Calculated properties

Compound	System	Method	Remark	Reaction energy of filling the O vacancy (negative if favourable) (from ½N2, charge 0 when empty and -1 when filled, Fermi level at the conduction band minimum) [eV]	Reaction energy of filling the O vacancy (negative if favourable) (from ½N2, charge +2 when empty and -1 when filled, Fermi level at the conduction band minimum) [eV]
substitutional N at the O site in low-density amorphous InGaZnO4 (ρ = 5.24 g/cm³)	mean value over the sites	HSE06 (relaxed in HSE06)	a learned potential made the glass; not checked against measurements, and a related check on crystals missed	0.21	-0.31